When Al1 In3 N1 Sb3 (#160) is calculated with DFT (LDA) (remark: doubtful: the cell is unstable against strain in DFT), the C11 is 86.46 GPa, the C12 is 51.70 GPa, the C13 is 37.01 GPa, the C33 is 101.8 GPa and the C44 is -12.13 GPa.
When Br1 Cl1 Zr1 (#129) is calculated with SevenNet-l3i5 (machine-learned potential), the C11 is 42.35 GPa, the C12 is 103.8 GPa, the C13 is 31.31 GPa, the C33 is 145.5 GPa and the C44 is -4.58 GPa.
We ran DFT-PBE on C1 Ge1 O4 (#216) and found that its C11 is 171.1 GPa and its C12 is 143.1 GPa.
We ran PET-OMat-S (machine-learned potential) on rhodium germanide (#221) and found that its C11 is 128.7 GPa, its C12 is 173.9 GPa and its C44 is 21.44 GPa.
When B2 Ga3 In1 N6 (#156) is calculated with PET-OMAD-S (machine-learned potential), the C11 is 208.2 GPa, the C12 is 229.3 GPa, the C13 is 105.5 GPa, the C33 is 514.0 GPa and the C44 is 78.86 GPa.
We ran PET-OMat-S (machine-learned potential) on Cd1 In1 Pb1 Pt1 (#216) and found that its C11 is 58.69 GPa, its C12 is 67.20 GPa and its C44 is -79.79 GPa.
When Cu1 Nb1 (#166) is calculated with SevenNet-l3i5 (machine-learned potential), the C11 is 133.3 GPa, the C12 is 124.7 GPa, the C13 is 56.53 GPa, the C33 is 295.7 GPa and the C44 is 47.10 GPa.
When Al5 N6 Sc1 (#156) is calculated with MACE-MPA-0 (machine-learned potential), the C11 is 341.8 GPa, the C12 is 125.0 GPa, the C13 is 88.09 GPa, the C33 is 348.3 GPa and the C44 is -9.02 GPa.
We ran MACE-MPA-0 (machine-learned potential) on Ag1 Al1 Li4 Pd2 (#166) and found that its C11 is 101.2 GPa, its C12 is 52.56 GPa, its C13 is 26.35 GPa, its C33 is 111.6 GPa and its C44 is 11.68 GPa.
We ran SevenNet-0 (machine-learned potential) on F1 Pb2 Sb1 (#123) (on the lattice of Ba2SbF) and found that its C11 is 13.61 GPa, its C12 is 28.27 GPa, its C13 is 2.74 GPa, its C33 is 20.45 GPa and its C44 is 4.50 GPa.
When In1 Sc1 Te3 (#156) is calculated with PET-OMAD-S+D3(BJ) (machine-learned potential), the C11 is 19.04 GPa, the C12 is 49.84 GPa, the C13 is 23.41 GPa, the C33 is 60.08 GPa and the C44 is -44.03 GPa.
We ran PET-OMat-S (machine-learned potential) on C6 Si5 Zr1 (#156) and found that its C11 is 392.9 GPa, its C12 is 91.28 GPa, its C13 is 60.78 GPa, its C33 is 449.6 GPa and its C44 is -81.10 GPa.
We ran PET-OMAD-S (machine-learned potential) on C1 Ge1 Si1 Ta1 (#160) and found that its C11 is 163.2 GPa, its C12 is 96.91 GPa, its C13 is 139.2 GPa, its C33 is 212.4 GPa and its C44 is -53.61 GPa.
We ran PET-OMat-S (machine-learned potential) on Fe4 O3 S3 (#155) (remark: not the ground state) and found that its C11 is 109.4 GPa, its C12 is 107.7 GPa, its C13 is 51.37 GPa, its C33 is 104.3 GPa and its C44 is 29.53 GPa.
When As4 Ga1 In2 Sb1 (#82) is calculated with PET-OMAD-S (machine-learned potential), the C11 is 52.93 GPa, the C12 is 45.27 GPa, the C13 is 43.67 GPa, the C33 is 62.51 GPa and the C44 is -43.72 GPa.
We ran PET-OMat-S (machine-learned potential) on Mg1 Mn1 O2 (#123) (remark: not the ground state) and found that its C11 is 251.0 GPa, its C12 is 123.7 GPa, its C13 is -29.01 GPa, its C33 is 163.3 GPa and its C44 is -6.63 GPa.
When Ge1 Ti1 (#216) is calculated with PET-MAD-S 1.6 (machine-learned potential) (remark: doubtful: the cell is unstable against strain in DFT), the C11 is 51.06 GPa, the C12 is 69.33 GPa and the C44 is -14.77 GPa.
When C12 Ge1 Sn1 (#160) is calculated with PET-OMat-S (machine-learned potential), the C11 is 544.1 GPa, the C12 is 125.7 GPa, the C13 is 39.46 GPa, the C33 is 193.3 GPa and the C44 is -248.8 GPa.
We ran SevenNet-0+D3(BJ) (machine-learned potential) on Hf1 Se8 Ti1 Zr2 (#121) and found that its C11 is 142.4 GPa, its C12 is 72.75 GPa, its C13 is 71.38 GPa, its C33 is 122.1 GPa and its C44 is 2.77 GPa.
When HfZrRuN3 (P-3m1) is calculated with MACE-MPA-0 (machine-learned potential), the C11 is 368.8 GPa, the C12 is 246.0 GPa, the C13 is 188.4 GPa, the C33 is 294.7 GPa and the C44 is -80.63 GPa.
When stannous oxide (#225) (on the lattice of NiO) is calculated with DFT-PBE, the C11 is 1429 GPa, the C12 is 533.4 GPa and the C44 is -217.0 GPa.
When Li2 Pb5 (#127) is calculated with PET-OMAD-S (machine-learned potential), the C11 is 35.21 GPa, the C12 is 53.60 GPa, the C13 is 13.68 GPa, the C33 is 71.73 GPa and the C44 is 7.35 GPa.
We ran MACE-MPA-0 (machine-learned potential) on O6 Ru1 Sr2 Ti1 (#87) and found that its C11 is 236.1 GPa, its C12 is 107.1 GPa, its C13 is 117.5 GPa, its C33 is 257.6 GPa and its C44 is -150.1 GPa.
We ran PET-MAD-S 1.6 (machine-learned potential) on As2 I1 S4 Sc1 (#123) and found that its C11 is 81.51 GPa, its C12 is 53.47 GPa, its C13 is 32.83 GPa, its C33 is 70.35 GPa and its C44 is -18.03 GPa.